Simulation summary

hexagonal IrKS2 (P63/mmc)
functional: r²SCAN
volume: 20.0 Å³ per atom

hexagonal Cl2ILi (P63/mmc)
functional: HSE06
theoretical band gap: 2.10 eV

orthorhombic C2CuK2O6 (Fdd2), at a pressure of 9 GPa
functional: PBEsol
remark: doubtful: the result may have an error that comes from the set-up or the analysis
hole mass (harmonic mean over directions): 5.168 m_e

CuCoRhF6 (P312), spins up-up-down
functional: CAM-B3LYP
remark: doubtful: the run may have ended in a false, metastable or unconverged electronic or spin state
energy relative to the parallel start: 84.82 meV per Co atom

MgPtGa (P-6m2)
functional: r²SCAN
volume: 16.3 Å³ per atom

triclinic C18H4Cl4As4S4 (P-1), uniaxial [001] strain of +3%
functional: r2SCAN+D3(BJ)
longest distance from C to its first shell of neighbours: 1.397 Å
mean transverse strain: -1.052 %

AlB2-type TaB2 (P6/mmm)
functional: MVS
density of states within about 0.2 eV of the Fermi level: 0.353 states/eV per atom
mean Fermi velocity: 8.449 10⁵ m/s

ZnCdSe4 (P21/c), +4.5% shear strain between [001] and [010]
functional: HSE06
theoretical smallest direct gap: 1.814 eV
energy relative to the unstrained cell: 4.468 meV/atom
shear stress: 1.396 GPa

monoclinic Ag5Sn3 (C2/m)
functional: PBEsol
formation energy: 0.04 eV per atom

β-Ga2Se3 (Cc), +2% uniaxial strain along [001]
functional: HSE06
theoretical smallest direct gap: 2.101 eV
expt.: unstrained Ga2Se3 (β, Cc): band gap = 1.98 eV (300 K, electrical)

Au5In (P2/m)
functional: SevenNet-l3i5 (machine-learned potential)
shear modulus (Hill average): 6.52 GPa
Young's modulus (Hill average): 19.17 GPa
Poisson's ratio (Hill average): 0.471
longitudinal speed of sound in a polycrystal: 2.700 km/s
transverse speed of sound in a polycrystal: 0.636 km/s
elastic Debye temperature: 81.19 K

Al3GaN3P (Cm)
functional: r²SCAN
volume: 12.7 Å³ per atom

rhombohedral CdSSeZn (R3m)
functional: LDA
volume: 23.0 Å³ per atom

monoclinic O2Si (P21), shear strain of +4.5% between the [100] and [010] directions
functional: r2SCAN+D3(BJ)
hole mass (harmonic mean over directions): 2.867 m_e
energy relative to the unstrained cell: 2.541 meV/atom
shear stress: 1.215 GPa

Ca3RhCu (P21/m), +1.6% biaxial strain in the (100) plane, other dimensions held
functional: r²SCAN
remark: doubtful
density of states within about 0.2 eV of the Fermi level: 0.353 states/eV per atom

tetragonal BiO2Y2 (I4/mmm)
functional: PET-OMAD-S (machine-learned potential)
volume: 19.6 Å³ per atom